DFT results

a-Ge0.27Te0.24Se0.21S0.28 / r2SCAN with HSE06's shift (remark: a learned potential made the glass) / RI at 1550 nm: 2.730
a-Ge0.32Te0.1Se0.3S0.28 / r2SCAN with HSE06's shift (remark: a learned potential made the glass) / RI at 1550 nm: 2.435